At the PET-MAD-S 1.6+D3(BJ) (machine-learned potential) level, TiCsFrCl6 (F-43m, no. 216) shows a formation energy of -2.24 eV/atom.
At the r2SCAN level, Ba3LaO4 (C2/m) (-3% biaxial strain in the (001) plane) shows a volume of 19.2 Å³/atom.
At the HSE06+D3(BJ) level, LuHBr (R-3m, no. 166) (using the LuHCl cell parameters) shows a calculated band gap of 0.00 eV.
According to r2SCAN, HfZr3O8 (P1) has a static dielectric constant of 24.7.